DFT results

According to r2SCAN+rVV10, Ca2SnBi5 in Cmmm has an electron occupation of the 6p subshell per bismuth atom of 3.5 and an occupied Bi 6p band center relative to the Fermi level of -2.71 eV.
At the r²SCAN level, Ca1 Sn5 in Immm shows an electron occupation of the 5s subshell per tin atom of 1.6, an occupied Sn 5s band center relative to the Fermi level of -6.90 eV, an electron occupation of the 5p subshell per tin atom of 2.6 and an occupied Sn 5p band center relative to the Fermi level of -2.95 eV.
According to r²SCAN, Al12 Ga3 Zn1 in P4/mmm has an electron occupation of the 3p subshell per aluminum atom of 2.1 and an occupied Al 3p band center relative to the Fermi level of -4.69 eV.
At the r²SCAN level, Au4 Ba2 Ge3 Si1 in P4̄m2 shows an electron occupation of the 5p subshell per barium atom of 6.0, an occupied Ba 5p band center relative to the Fermi level of -13.35 eV, an electron occupation of the 5d subshell per gold atom of 9.6, an occupied Au 5d band center relative to the Fermi level of -4.99 eV, an electron occupation of the 4s subshell per germanium atom of 1.7 and an occupied Ge 4s band center relative to the Fermi level of -8.34 eV.